{"compound": "KKrTeF7", "space_group": "Cmcm, orthorhombic", "method": "r²SCAN", "E_form [eV/atom]": -2.12}
{"compound": "VTcB2", "space_group": "I41md", "system": "compare: mixture", "method": "PBEsol against the same mixture", "formation energy with respect to competing phases (PBEsol) [meV/atom]": -17}
{"compound": "CaO", "space_group": "P42/mnm, tetragonal", "method": "r²SCAN", "total magnetic moment per atom [μB/atom]": 0.00}
{"compound": "Rh4Pt2BeAl6", "space_group": "R-3m, rhombohedral", "method": "r²SCAN", "E_form [eV/atom]": -1.07}